First-principles data

crystal, symmetry, system, method, remark, result, experimental value
Pt2Zn, #139, -, r²SCAN, -, ρ(300 K) for 8 nm × 8 nm wire from r2SCAN 8.8 μΩ-cm, -
purple gold (AuAl2), -, -, r²SCAN, -, magnetic moment 0.00 μ_B/atom, -
lanthanum lutetium oxide, #62, temperature: 300, "Boltzmann equation in PET-OMat, on a structure that the potential relaxed and DFT didn't", -, "coherence (tunnelling) conductivity normalised to total κ_L at 300 K (BTE, MLIP force constants) 16 %; Γ_4ph/Γ_total of heat-carrying modes (300 K, BTE, ML potential) 11 %; cutoff MFP giving half of the total lattice thermal conductivity at 300 K by the BTE with a machine-learned force field 22.9 nm", -
Li2SiS3, #44, -, r²SCAN, -, atomic volume 19.3 Å^3/atom, -
AcB6, #221, -, r²SCAN, -, "smallest principal value of ħω_p 5.86 eV; planar-surface α_s 38 %; plasmonic quality factor −ε_1/ε_2 at 555 nm 0.00; R(555 nm) 10 %; T_vis (daylight, 10 nm thick film) 85 %; polarised reflectance contrast ΔR at 555 nm 0 points", -
LiCuS, #129, -, r²SCAN, -, magnetic moment 0.00 μ_B/atom, -
La2CoBe3, #25, -, r2SCAN+rVV10, the magnetic order is undecided, magnetic moment 0.00 μ_B/atom, -
CuScTe2, P3m1, -, "derived from a calculation of effective masses (r2SCAN on HSE06+D3's structure, without spin-orbit coupling)", -, electron–hole directional contrast (r2SCAN) 1.6, -
TlSe-type thallium indium diselenide, -, -, "r2SCAN+rVV10, averaged at 300 K", -, average effective mass of holes 0.484 mₑ, -
BaHgBO3, #12, -, r2SCAN+rVV10, -, total (electronic + ionic) dielectric constant 9.7, -
CaPbBr4, P21/c, -, HSE06, -, theoretical min. direct gap 4.00 eV, -
K3VO3S, P21/m, -, HSE06, -, theoretical bandgap energy 4.35 eV, -
KCrSnS4, #10, -, r²SCAN, or more, hole effective mass in the heaviest direction 50 mₑ, -
Ba3SrNb2O9, #164, -, HSE06, -, theoretical min. direct gap 4.51 eV, -
ThIrSi3, #107, -, r2SCAN+rVV10, -, theoretical bandgap energy 0.00 eV, "band gap 0 eV (tI10, a metal, no gap)"
WMnP2, #164, -, r²SCAN, -, volumetric mass density 9.06 g/cm3; energy relative to competing phases 54 meV per atom; atomisation energy per atom 4.95 eV per atom; total DOS at the Fermi energy 0.38 per eV per atom, -
NiSi, Pmmn, -, r²SCAN, -, ρ(300 K) for 8 nm × 8 nm wire from r2SCAN 15.7 μΩ-cm, -
LuMgPd2, #123, "wavelength: 633, thickness: 10", GGA-PBEsol, -, average 700–1350 nm optical absorption per particle volume for a small spherical nanoparticle in water 5.8 μm² per μm³; average interband ε_2 from 800 to 2500 nm 24.2, -
LiPtSb, #186, -, r²SCAN, -, average 700–1350 nm optical absorption per particle volume for a small spherical nanoparticle in water 5.0 μm² per μm³; average 400–700 nm optical absorption per particle volume for a small spherical nanoparticle in water 30.3 μm² per μm³, -
CsGaSeBr2, P-1, -, HSE06, -, theoretical bandgap energy 3.88 eV, -
Y3GaS6, Cmc21, -, r²SCAN, -, magnetic moment 0.00 μ_B/atom, -
InPS4, #82, -, HSE06, -, heat of formation -0.46 eV per atom, -
HgICl, I212121, -, HSE06+D3, -, volumetric mass density 5.88 g/cm3; energy relative to competing phases 41 meV per atom, -
ZnTi3Nb2O12, #65, -, r²SCAN, -, atomic volume 10.9 Å^3/atom, -
SrPtAs, #187, -, r2SCAN+rVV10, -, magnetic moment 0.00 μ_B/atom, -
Ba2Ca2Sb2Te, #19, "temperature: 300, mass of: Ba, mass: 173.0", "Boltzmann equation in r2SCAN+rVV10, with Ba's mass set to 173", -, "Tr(κ_ph)/3 at T = 300 K from the phonon Boltzmann equation at the r2SCAN level, with one atomic species assigned a different mass 0.62 W m-1 K-1; maximum directional κ_L at 300 K from the r2SCAN phonon Boltzmann transport equation with one element's mass modified 0.66 W m-1 K-1; lattice thermal conductivity along the least conductive direction at 300 K (BTE, r2SCAN, one element's atomic mass modified) 0.59 W m-1 K-1; ratio of maximum to minimum directional lattice thermal conductivity at 300 K from the Boltzmann transport equation with r2SCAN and an altered atomic mass for one element 1.13; isotopically pure average lattice thermal conductivity at 300 K (r2SCAN, BTE, one element's mass changed) 0.62 W m-1 K-1; r²SCAN BTE mode-averaged phonon linewidth normalized by frequency at 300 K with mass substitution on one element 2.7 %", -
lithium bifluoride, #119, -, HSE06, -, heat of formation -2.39 eV per atom, LiHF2 (R-3m): formation enthalpy -945.3 kJ/mol (298 K)
RbHTe, Pmc21, -, r2SCAN+rVV10, -, magnetic moment 0.00 μ_B/atom, -
cristobalite-like boron phosphate, -, -, DD-RSH-CAM, -, theoretical bandgap energy 12.42 eV, -
CsNa2BP2, #139, -, r2SCAN+rVV10, -, heat of formation -0.53 eV per atom, -
Ca2HfTiO6, #14, -, "r2SCAN, of the electrons alone, at long wavelengths", -, refr. index 2.181; Δn 0.017, -
CaMg2Pt2, #139, -, "r2SCAN, for the best-conducting or the mean polarisation", -, E_pl of the lowest plasmon mode (best-conducting or average polarization) 7.60 eV, -